First-principles data

Q: What does HSE06 give for tetragonal GaZnRu4Sc2 in P4/mmm?
A: The D(E) averaged from about 0.2 eV below to about 0.2 eV above EF is 0.748 states/eV per atom.

Q: What does DD-r²SCANH give for cubic LiF (lithium fluoride) in Fm-3m ((110) in-plane biaxial strain of +1.6%)?
A: The calculated min. direct gap is 15.27 eV.
In experiments on unstrained LiF (NaCl structure, Fm-3m), the band gap is 13.6 eV.